V2HfTa2C5 [Immm], -1.6% biaxial strain in the (010) plane; GGA-PBE (remark: doubtful: the k-mesh, or the interpolation on it, may be too coarse); density of states within about 0.2 eV of the Fermi level: 0.373 states/eV per atom
CrVTaC [P-3m1]; GGA-PBEsol; density of states within about 0.2 eV of the Fermi level: 0.734 states/eV per atom
LaPd2Ge2 [I4/mmm], at 8 GPa; r²SCAN+rVV10; density of states within about 0.2 eV of the Fermi level: 0.477 states/eV per atom
FeSi2 [P4/mmm], -0.75% uniaxial strain along [100]; LAK; density of states within about 0.2 eV of the Fermi level: 0.308 states/eV per atom; mean Fermi velocity: 2.768 10⁵ m/s; energy relative to the unstrained cell: 0.864 meV/atom; uniaxial stress, positive in tension: -2.773 GPa
NiPt2CoSi4 [Pm]; revTPSS; density of states within about 0.2 eV of the Fermi level: 0.295 states/eV per atom
GaInNAs [P3m1]; DFT-LDA; density of states within about 0.2 eV of the Fermi level: 0.108 states/eV per atom
FeB-type YNi [Pnma]; GGA-PBE; density of states within about 0.2 eV of the Fermi level: 0.760 states/eV per atom
HfTaSi2 [Pmmm]; GGA-PBEsol; density of states within about 0.2 eV of the Fermi level: 0.502 states/eV per atom; mean Fermi velocity: 5.912 10⁵ m/s